Formula, Case, Functional, Remark, Segregation energy from the ninth atomic layer to the sixth atomic layer (negative if favourable) [eV]
"clean Si(001)-2×1, strained by +1.5% in its plane", "neutral P atom on Si's site, computational cell spanning 2.44 nm^2", rev-vdW-DF2//r2SCAN+rVV10, "r2SCAN+rVV10 missed its lab check; the reference's carrier lies at the surface, so it depends on that one's depth", -0.11